{"formula": "wurtzite GaN", "case": "Be(Ga)-P(N) complex, charge 0, spin 1/2, about Cs symmetry, nucleus: Ga with 4 N at 1.94 to 1.95 Å, 4.77 Å from the atom with the most spin, mean of 2 alike", "xc": "HSE06 hybrid DFT", "remark": "the isotropic part lacks core polarization", "principal ⁶⁹Ga hyperfine value (smallest in size) [MHz]": 9.57, "principal ⁶⁹Ga hyperfine value (middle in size) [MHz]": 10.3, "principal ⁶⁹Ga hyperfine value (largest in size) [MHz]": 25.3}
{"formula": "the reaction SiH2I2* → SiH2I* + I* on Si-terminated TaSi2(10-12) precovered with 3.9 N(CH3)2 per nm²", "case": "1.53 nm² cell", "xc": "optB88-vdW//rev-vdW-DF2", "remark": "not checked against measurements; an adsorbed state may be short-lived; it may split as it lands; the surface itself rearranges; the layer rearranges into a higher form than its reference, and a lower one may exist", "reaction energy (each species adsorbed separately) [eV]": -0.55}
{"formula": "amorphous In-Ga-Zn oxide (In:Ga:Zn = 1:4:1)", "case": "Ga atom (bonded to 4 O; 3.65 Å from the defect) at interstitial H (charge +1; as a hydroxyl; nearest metals Ga at 2.4 Å, Ga at 2.4 Å, Ga at 2.7 Å, In at 3.1 Å and Ga at 3.1 Å)", "xc": "r2SCAN meta-GGA", "remark": "such values missed their lab check; a learned potential made the glass", "quadrupole coupling C_Q of ⁷¹Ga [MHz]": 17.2, "field-gradient asymmetry η": 0.88}
{"formula": "SiH3N(CH3)2 adsorbed on Ru/Si-terminated CsCl-type RuSi(110) precovered with 4.1 N(CH3)2 per nm²", "case": "A = 0.97 nm²", "xc": "rev-vdW-DF2", "remark": "the surface itself rearranges; the layer rearranges into a higher form than its reference, and a lower one may exist; a pose with a barely broken bond is lower; an adsorbed state may be short-lived", "net Bader charge on the adsorbate [e]": 0.05, "work function change on adsorption [eV]": 0.38, "highest harmonic wavenumber of the adsorbate [cm-1]": 2997}
{"formula": "alpha-Ge", "case": "Hg(Ge) defect, lowest-energy structure taken separately for each charge", "experiment": "Ge (Fd-3m): defect level above the valence band = 0.087 eV (single crystal, for Hg, first acceptor level)", "xc": "HSE06 hybrid DFT", "remark": "the spin is unsure", "transition level above valence band (0/-1) [eV]": 0.12, "pressure coefficient of the transition level's height above the valence band (0/-1) [meV/GPa]": 2, "pressure coefficient of the transition level's depth below the conduction band (0/-1) [meV/GPa]": 49}
{"formula": "a-HfO2/a-In3GaZn2O8 stack", "case": "Zn atom (bonded to 4 O at 1.90 to 2.12 Å; 2.1 Å from the defect's centre; 5.5 Å into the amorphous In3GaZn2O8 from the interface) at an O vacancy (charge +2; 4.0 Å into the amorphous In3GaZn2O8 from the interface) in a stack", "xc": "r2SCAN ΔSCF on HSE06 geometries", "remark": "atoms' shifts narrowly missed their lab check; one small model of the interface; atoms move off their sites; the defect has rebonded away from its first site", "core-level Zn 2p binding-energy shift (relative to the same atom without the defect) [eV]": 0.80}
{"formula": "h-BN", "case": "Al(B) defect, at the measured lattice, charge -1, spin 1/2, about Cs symmetry, nucleus: B with 3 N at 1.49 to 1.50 Å, with the most spin", "xc": "r2SCAN on HSE06 geometries", "remark": "this charge is never the stable one", "quadrupole coupling eQVzz/h of ¹¹B [MHz]": 1.41, "net spin on the atom (in its Voronoi cell) [electrons]": 0.330}
{"formula": "bare Cu(111)", "case": "one impact of a neutral 25 eV O atom, incident along the normal, on a line that passes 0.71 Å from Cu at the top and 1.90 Å from Cu at the top, slab at 0 K, at the moment of the greatest force on the projectile", "xc": "PBEsol on r2SCAN geometries", "remark": "not checked against measurements; one trajectory, not a mean", "potential energy (relative to the slab at rest and the projectile far away) [eV]": 9.36}
{"formula": "transition state of the gas-phase ligand exchange SiH2F2 + SiH4 → SiH3F + SiH3F", "case": "via the spin-singlet route", "xc": "ωB97X-D3(BJ)", "Si-F distance (forming bond) [Å]": 1.90, "Si-F Mayer bond order (forming bond)": 0.49}
{"formula": "the reaction WCl5(g) + 5/2 HCHO(g) → W(s) + 5/2 CO(g) + 5 HCl(g)", "xc": "optB88-vdW//rev-vdW-DF2", "remark": "this method missed its lab check, putting depositions too far uphill", "electronic reaction energy [eV]": 1.99, "reaction free energy with each gas at 1 bar (200 °C) [eV]": -0.93, "reaction free energy with each gas at 1 bar (300 °C) [eV]": -1.44, "reaction free energy with each gas at 1 bar (400 °C) [eV]": -1.97}
{"formula": "gaseous PtBr2", "case": "name: platinum dibromide", "xc": "binary-encounter-Bethe (BEB) theory on Hartree-Fock orbitals with an ωB97M-V threshold", "remark": "not checked against measurements", "total electron-impact ionization cross section at 12 eV [Å²]": 0.249}
{"formula": "a-InGaZnO (In:Ga:Zn = 2:3:1)", "case": "O atom (bonded to 1 In and 2 Ga; 2.52 Å from the defect) at interstitial H (charge +1; as a hydroxyl; nearest metals Ga at 2.6 Å, Ga at 2.6 Å, In at 2.7 Å, Zn at 2.8 Å and Ga at 2.8 Å)", "xc": "r2SCAN meta-GGA", "remark": "not checked against measurements; a learned potential made the glass; includes a lasting rearrangement of the glass; without the cell's charged background, about 0.2 eV higher per unit of positive charge; with the core hole its sign may differ", "initial-state O 1s binding-energy shift (relative to its element's mean in the defect-free film) [eV]": -0.25, "initial-state O 1s binding-energy shift (relative to the same atom without the defect) [eV]": 0.16}
{"formula": "OsAl", "sg": "Pm-3m", "case": "Os migration by the vacancy mechanism, self-diffusion, rich limits set by the pure elements or spontaneous vacancies, ignoring other compounds", "xc": "PBEsol on r2SCAN geometries", "remark": "the same calculation in r2SCAN missed its lab check; an upper bound; diffusion in real samples may be far faster", "activation energy of diffusion with equilibrium vacancies (Os-rich) [eV]": 4.37, "activation energy of diffusion with equilibrium vacancies (Al-rich) [eV]": 3.66}
{"formula": "Si–N bond cleavage in the silicon nitride cluster model Si(OH)3-N(SiH3)2 by two HF molecules in aqueous solution", "case": "associative mechanism, 3 additional explicit waters, preformed etchant complex at 1 mol/L", "xc": "LC-ωPBE-D3(BJ)/SMD//B3LYP-D4", "remark": "this method missed its lab check", "Gibbs energy of the product complex relative to the separated reactants (25 °C) [kJ/mol]": -15.2}
{"formula": "reaction CH2NH2* → CH2NH* + H* on Al-terminated D023-ZrAl3(110)", "xc": "rev-vdW-DF2", "remark": "not checked against measurements", "reaction energy (each species adsorbed separately) [eV]": 0.26}
{"formula": "the reaction CH3C* → CH3* + C* on Co/Si-terminated CoSi2(110)", "xc": "harmonic transition-state theory on RPBE//rev-vdW-DF2", "log10 of the forward rate constant in s⁻¹ (200 °C)": -8.7, "log10 of the forward rate constant in s⁻¹ (300 °C)": -4.9, "log10 of the forward rate constant in s⁻¹ (400 °C)": -2.2, "log10 of the backward rate constant in s⁻¹ (300 °C, per site at unit coverages)": 2.2}